wurtzite GaN, iridium at the gallium position (Ir_{Ga}), charge +1, spin 1/2, about Cs symmetry, nucleus: Ga with 4 N at 1.94 to 1.98 Å, 3.26 Å from the atom with the most spin, mean of 2 alike
functional: HSE
quadrupole coupling eQVzz/h of ⁶⁹Ga: 11.3 MHz
field-gradient asymmetry η: 0.42
net spin on the atom (in its Voronoi cell): 0.005 electrons
net s spin on the atom (in its PAW sphere): 0.002 electrons
net p spin on the atom (in its PAW sphere): 0.004 electrons
net d spin on the atom (in its PAW sphere): 0.001 electrons